First-principles data

Within GGA-PBEsol, the BaCu2KTe4(1 0 5) surface (space group I4mm, no. 107) (remark: perhaps lowered by a distortion) is found to have a surface formation energy of 0.35 J/m2. SnS2 (tin(IV) sulfide) (space group Fdd2, no. 43) was studied in HSE06+D3, where its mean atomic volume equals 29.1 Å³ per atom.